Computed values

## Mg5In4 intermetallic in I4/mmm, tetragonal
DFT (r2SCAN) results
abs. cross section per particle volume (small sphere in water, 400–700 nm): 4.6 μm²/μm³
abs. cross section per particle volume (small sphere in water, 700–1350 nm): 1.6 μm²/μm³

## LiLu(CO3)2 in R-3
hybrid DFT (HSE06) results
computed smallest direct gap: 7.10 eV
computed E_gap with SO coupling: 6.55 eV

## Sr6YAl(BO3)6 in R-3, rhombohedral
DFT (r2SCAN) results
⟨q_Bader⟩(Sr): 1.65 e
⟨q_Bader⟩(Y): 2.29 e
⟨q_Bader⟩(Al): 2.61 e
⟨q_Bader⟩(B): 2.39 e
⟨q_Bader⟩(O): -1.62 e

## K3NaHg2F9 (potassium sodium mercury fluoride) in P-3m1, trigonal
DFT (r2SCAN) results
average spin moment per Hg atom including induced moments: 0.35 Bohr magnetons

## YGaNpO6 (yttrium gallium neptunium oxide) in P-31c, trigonal
r2SCAN shifted to the HSE06 gap results
n(E ⊥ c) at 589 nm: 2.15
refractive index at 589 nm for light polarized along c: 2.03

## Ba2NiPt4Ge3 (barium nickel platinum germanide) in P-4m2, tetragonal
DFT (r2SCAN) results
average volume per atom: 20 Å³ per atom

## Cu2AsSeS2 in Cmc21
DFT (r2SCAN) results
3d-projected local density of states at the Fermi level per eV per copper atom: 0.58
4s-projected local density of states at the Fermi level per eV per arsenic atom: 0.11
4p-projected local density of states at the Fermi level per eV per arsenic atom: 0.11
4p-projected local density of states at the Fermi level per eV per selenium atom: 0.67
3p-projected local density of states at the Fermi level per eV per sulfur atom: 0.58

## BaSn2IF5 in Pmma
DFT (r2SCAN) results
D_calc: 5.36 g/cm³

## Li6Pt2Cu in R-3m
DFT (r2SCAN) results
real part of the dielectric function at 633 nm: -3.9
optical dielectric constant (imaginary part, 633 nm): 7.7

## Ta2Se2S in P2_1/m, monoclinic
hybrid DFT (HSE06) results
computed VBM–CBM gap: 0.0 eV

## La3Mg3Al8 intermetallic in Immm, orthorhombic
DFT (r2SCAN) results
R at λ = 450 nm: 63 %
R at λ = 550 nm: 60 %
R at λ = 633 nm: 60 %
R at λ = 650 nm: 60 %

## Ni5AgGa4 intermetallic in P4/mmm, tetragonal
DFT (r2SCAN) results
R at λ = 450 nm: 44 %
R at λ = 550 nm: 47 %
R at λ = 633 nm: 57 %
R at λ = 650 nm: 58 %